We ran r2SCAN on BiO₈Pd₆ (space group No. 225) and found that its bismuth electric field gradient (Vzz) is 0.00 ×10²¹ V/m², its oxygen electric field gradient (Vzz) is -6.41 ×10²¹ V/m², its quadrupole asymmetry parameter for oxygen is 0.00, its magnitude of the O quadrupole coupling constant is 3.97 MHz and its position of the highest-frequency peak in the oxygen NQR spectrum is 1.19 MHz. We ran r²SCAN+rVV10 on CsNa₅Te₃ (space group No. 63) and found that its heat of formation is -1.12 eV atom⁻¹. We ran r2SCAN on BaCu₇Zn₅ (space group No. 44) and found that its unscreened plasma frequency is 4.95 eV, its Fermi velocity vF (rms) is 5.95 ×10⁵ m/s, its resistivity–mean free path product (ρλ) is 13.0 ×10⁻¹⁶ Ω m², its ħω_p,min is 4.86 eV, its highest plasma frequency ωp in any direction is 5.02 eV and its product of resistivity and electron mean free path along the most favourable axis is 12.7 ×10⁻¹⁶ Ω m². We ran r²SCAN+U on AcCoSbO6 (space group C2) and found that its Néel transition temperature is 2.2 K, its magnetic transition temperature from mean-field theory (MFT) is 2.9 K, its TCW is -2.0 K, its energy width of the spin-wave spectrum is 1.8 meV, its maximum magnon velocity is 1.0 km/s and its lowest magnon velocity is 0.51 km/s.